First-principles data

Task: estimate the mTASK result for AgLaS<sub>2</sub>SrTe [No. 63].
Answer: calculated widest gap in the density of states around E<sub>F</sub> 2.340 eV and calculated HOMO-LUMO energy gap ΔE<sub>HL</sub> 2.340 eV